Simulation summary

Compound & Case & Theory & Remark & ¹⁷O quadrupole coupling constant (C_Q) [MHz] \\
\hline
low-density a-InGaZnO$_4$ model with ρ = 4.75 g·cm⁻³ & O atom (bonded to 3 In at 2.06 to 2.10 Å), melt-quench model no. 1, without defects & r2SCAN with semicore states & such values missed their lab check; a learned potential made the glass & 3.84 \\